Calculated properties

## amorphous In-Ga-Zn oxide (In:Ga:Zn = 3:1:1), O atom (bonded to 4 In; 3.78 Å from the defect) at interstitial H (charge -1; as H on metal; nearest metals In at 1.8 Å, Zn at 1.9 Å, Ga at 2.7 Å, In at 2.9 Å and In at 3.3 Å)
DFT-r2SCAN results
remark: not checked against measurements; a learned potential made the glass; usually not the lowest form at this charge; without the cell's charged background, about 0.2 eV higher per unit of positive charge; with the core hole its sign may differ
initial-state O 1s binding energy relative to the average for oxygen in the defect-free film: 0.03 eV
O 1s BE shift (initial state only, same atom, defective minus pristine): -0.03 eV

## ionizing electron–NH2OH collision producing NH2 + OH⁺ + 2e in the gas phase, parent molecule: hydroxylamine
PBE0-D3(BJ)//ωB97X-D3(BJ) results
reaction threshold energy from thermochemistry at 0 K: 15.55 eV

## solid Lu(C2H12B2N)3(thf) (C2H12B2N has SMILES [BH3-][N+]([BH3-])(C)C), molecular crystal, space group P21/c, 4 formula units per primitive cell
r2SCAN+rVV10//rev-vdW-DF2 results
remark: the same calculation in rev-vdW-DF2 missed its lab check on differences between like compounds
ΔE_sub (static, no vibrations): 154.1 kJ mol⁻¹
ΔH_sub(298 K) estimated as ΔE_static − 2RT: 149.1 kJ mol⁻¹

## clean (100) face of silicon with p(2×2)-ordered buckled dimers, band of the N-C stretch of CH3 bonded to N (mixed with the rock of CH3 bonded to N; N-C stretch of CH2 bonded to C and N; the higher in wavenumber of 2 such; one mode per cell) at the reacting site after the step Hf(NEtMe)4 → Hf(NEtMe)3* + NEtMe*, 1.2 nm² cell
DFT-PBEsol results
remark: not checked against measurements; the product may have lower forms
integrated IR absorption intensity per cell, polarised along the surface normal: 0.0 km/mol

## second transition state for Si–O bond cleavage by aqueous F⁻ in the SiO2 cluster model SiF3-OSi(OSiH3)3, 3 further explicit waters, etchant at 1 mol/L, associative path; at this point: Si-O forms
B3LYP-D4/C-PCM results
silicon–oxygen separation along the bond to the leaving group: 1.687 Å
absolute value of the imaginary frequency: 81 cm⁻¹
forming Si–O bond distance: 3.008 Å
entering group–reaction centre–leaving group angle: 77 deg

## In_Al in RuAl(100) (Al termination, depth 2.8 Å)
rev-vdW-DF2 results
remark: this method missed its lab check on pure metals
E_form(In_Al) with respect to InH3(g) − 3/2 H2(g) and solid Al: -0.13 eV
energy of the impurity at this site relative to the same kind of site 5.8 Å deep (negative means more stable here): -0.10 eV

## F occupying the oxygen site in amorphous 2:1:2 In-Ga-Zn oxide, at an O site originally bonded to Zn at 1.88 Å, Ga at 2.07 Å, In at 2.16 Å, In at 2.34 Å
DD-PBE0 results
remark: a learned potential made the glass; not checked against measurements; one site in one model
reaction energy ΔE for V_O (charge 0) + ½F2 → filled site (charge +1) with EF at the conduction band minimum (negative if favourable): -4.42 eV
reaction energy ΔE for V_O (charge +2) + ½F2 → filled site (charge +1) with EF at the conduction band minimum (negative if favourable): -4.43 eV

## one W atom on free-standing pristine monolayer 1H-WS2
RPBE on r2SCAN+rVV10 geometries results
remark: not checked against measurements; assumes that the spin changes freely; a lower state that displaces an atom of the sheet isn't counted
permeation barrier across the sheet, referenced to the lowest-energy site: 2.61 eV

## amorphous SiO2 slab bearing 4.1 OH per square nanometer of surface, band of the O-H stretch of weakly hydrogen-bonded OH bonded to Si (3 modes per cell) at the reacting site after the step O-H* + HfCl4 → O-HfCl3* + HCl, 1.5 nm² cell
r2SCAN+rVV10 results
remark: not checked against measurements; one small patch, and a learned potential made the glass; the product may have lower forms
integrated IR absorption intensity per cell, polarised along the surface normal: 230 km/mol

## 4H-SiC, O_{i}, 4H polytype, charge -1, spin 1/2, about Cs symmetry, nucleus: Si with 4 C at 1.87 to 1.89 Å, 2.73 Å from the atom with the most spin, mean of 2 alike
PBEsol on HSE06 geometries results
remark: this charge is never the stable one; probably depends on the cell's size
net unpaired spin inside the atomic Voronoi polyhedron: 0.044 electrons

## amorphous InGaZnO4 (cooled at 3 K/ps), Ga atom (neighbours O at 1.79, 1.83 and 1.89 Å; H at 1.58 Å; nearest metal Zn at 2.90 Å; 1.58 Å from the defect) at interstitial H (charge -1; as H on metal; nearest metals Ga at 1.6 Å, Zn at 2.0 Å, Ga at 2.7 Å, Ga at 2.8 Å and Zn at 3.0 Å)
DFT-r2SCAN results
remark: not checked against measurements; a learned potential made the glass; usually not the lowest form at this charge; without the cell's charged background, about 0.2 eV higher per unit of positive charge; with the core hole its sign may differ
initial-state Ga 1s binding energy relative to the average for gallium in the defect-free film: -0.01 eV
Ga 1s BE shift (initial state only, same atom, defective minus pristine): -0.22 eV

## gas-phase reaction TeHCl → Te + HCl
ωB97M(2)//PBE0-D3(BJ) results
remark: not checked against measurements; the products need a change of spin
one-step enthalpic barrier at 298 K: 166.1 kJ mol⁻¹

## cyclo-[CCCHCHCH] on Si-terminated NbSi2(10-12)
RPBE//rev-vdW-DF2 results
remark: the same calculation in rev-vdW-DF2 missed its lab check; the surface itself rearranges
ΔEf [CH4(g)/H2(g) reference]: 6.65 eV

## MgO [Fm-3m], P on Mg's site, charge +1, no free-carrier scattering, 1e20 defects/cm³
HSE06 (partly with r2SCAN force constants) + T-matrix and Boltzmann transport results
remark: the same calculation in r2SCAN missed its lab check on dopants that give free carriers; the defect's scattering is probably a little low
mean phonon-defect scattering rate at 2 THz (force-constant perturbation only): 0.91 ns⁻¹
mean phonon-defect scattering rate at 3 THz (force-constant perturbation only): 4.6 ns⁻¹
mean phonon-defect scattering rate at 4 THz (force-constant perturbation only): 14 ns⁻¹
mean phonon-defect scattering rate at 6 THz (force-constant perturbation only): 120 ns⁻¹
mean phonon-defect scattering rate at 8 THz (force-constant perturbation only): 150 ns⁻¹
mean phonon-defect scattering rate at 12 THz (force-constant perturbation only): 190 ns⁻¹

## bare Co(0001), reaction Ru(EtCp)2 → Ru(EtCp)* + EtCp* (Ru(EtCp)2 = bis(ethylcyclopentadienyl)ruthenium) at a full inhibitor layer of (dimethylamino)trimethylsilane (bound by SiMe3(NMe2) → SiC5H14N* + ½ H2; 2.0 per nm²), less one molecule per cell,, 1.47 nm² cell, gas at 10 Pa
transition-state theory on rev-vdW-DF2//r2SCAN+rVV10 results
remark: not checked against measurements; from a constrained structure, not a true saddle; with estimated vibrations
Arrhenius activation energy for reaction from the adsorbed state (250 °C): 0.95 eV
lg(k/s⁻¹) for the reaction starting from the adsorbed state, 250 °C: 4.0
common logarithm of the rate coefficient for the reverse process (per second) at 250 °C: -2.2
log10 of the site-normalised forward rate (s⁻¹) at 250 °C, reverse step neglected: -0.3

## gas-phase dissociation Si(CH2SiMe3)Cl3⁺ → SiCl3 + CH2SiMe3⁺ (rearranged)
ωB97M-V//ωB97X-D3(BJ) results
remark: not checked against measurements
ΔE of dissociation at 0 K: 1.03 eV